First-principles data

[DFT-HSE06] PdRhLa4(101) surface in P4/mcc, #124, 4.7 Å thin film (remark: doubtful: it includes the strain energy of another functional's geometry): E_surf = 0.7 J/m²
[r2SCAN+D3(BJ)] Zn2CuRu(10-10) surface in R-3m, #166, 7.7 Å thin film (remark: doubtful: it includes the strain energy of another functional's geometry): E_surf = 2.0 J/m²
[PET-OMAD-S (machine-learned potential)] double perovskite ReCaBa2O6(100) surface in I4/m, #87, 8.8 Å thin film: E_surf = 0.9 J/m²
[DFT-r2SCAN] ZnSr2PAs(100) surface in Cmc2_1, #36, 6.3 Å thin film: E_surf = 1.0 J/m²
[DFT-PBEsol] TlNiO3 in Pnma, (001) surface, 5.2 Å film: E_surf = 0.9 J/m²
[DFT-r2SCAN] Ge2SnTe4 in C2/m, (110) surface, 3.9 Å film: E_surf = 0.2 J/m²
[DFT (LDA)] TiAu2Al in P4/mmm, (110) surface, 4.3 Å film (remark: doubtful: it includes the strain energy of another functional's geometry): E_surf = 1.4 J/m²
[DFT-r2SCAN] B2 uranium monoarsenide(110) surface, 9.8 Å thin film (remark: doubtful: it includes the strain energy of another functional's geometry): E_surf = 0.9 J/m²
[SevenNet-l3i5 (machine-learned potential)] IrFeYSi2(100) surface in I-4m2, #119, 8.0 Å thin film: E_surf = 1.7 J/m²
[MACE-MPA-0 (machine-learned potential)] cubic GaFeMn2(110) surface, 8.0 Å thin film: E_surf = 1.9 J/m²
[EAM (force field)] Mo3Ti2(11-20) surface in R-3m, #166, 13.2 Å thin film: E_surf = 1.8 J/m²
[optPBE-vdW] IrPt in I41/amd, (001) surface, 3.9 Å film (remark: doubtful: it includes the strain energy of another functional's geometry): E_surf = 2.4 J/m²